A neutral carbon vacancy (next to 6 V) in trigonal InVTiC (P$\bar{3}$m1) (32-atom supercell) was studied in v2-sregTM, where its density of states within about 0.4 eV of the Fermi energy equals 0.507 states/eV per atom.